Simulation summary

L12 Ag3In, vanadium-on-Ag substitution, 1 in 24
functional: HSE06
remark: doubtful
substitution energy: 0.40 eV

KLaO2 [P63/mmc], Sr substituting for K, 1 in 8
functional: MACE-MPA-0+D3(BJ) (machine-learned potential)
substitution energy: -1.29 eV

WMoS2Te2 [No. 160], Br-on-S substitution (next to 3 Mo), 1 in 8
functional: HSE06
remark: doubtful: it includes the strain energy of another functional's geometry
substitution energy: 1.24 eV

ScSbSe2Te [P1], Cl substituting for Te (next to 2 Sb and 1 Sc), 1 in 6
functional: r2SCAN+D3(BJ)-ATM
substitution energy: -0.20 eV